First-principles data

Crystal & Space group & System & Method & Remark & Result \\
\hline
LiNbO3-type ZnSnO$_{3}$ & #161 & - & rigid-ion Morse (force field) & - & bulk modulus 180 GPa \\
Ba$_{6}$PdAg$_{5}$ & #12 & point defect Vac$_{Ag}^{0}$ (next to 4 Ag, 8 Ba and 2 Pd), supercell of 36 atoms & HSE06 & - & density of states within about 0.4 eV of the Fermi level 0.700 states/eV per atom \\
MoVS$_{4}$ & - & ultrathin sheet & HSE06 & - & density of states within about 0.4 eV of the Fermi level 0.296 states/eV per atom \\
AuSr2N & P21/m & (010) face, 7.8 Å film & HISS & doubtful: it includes the strain energy of another functional's geometry & surface energy 0.49 J/m² \\